Calculated properties

monoclinic zirconia (space group P21/c), gallium–germanium defect pair (Ga_{Zr}–Ge_{Zr}), charge 0, spin 1/2, about C1 symmetry, nucleus: Zr with 7 O at 2.02 to 2.37 Å, 2.37 Å from the atom with the most spin; HSE06 (remark: a lower, rearranged state exists; the isotropic part is numerically unsure by about 3 MHz; the isotropic part lacks core polarization); smallest-magnitude principal value of the ⁹¹Zr hyperfine tensor: -3.31 MHz; intermediate-magnitude principal value of the ⁹¹Zr hyperfine tensor: -3.40 MHz; zirconium-91 principal hyperfine coupling (largest in magnitude): -10.1 MHz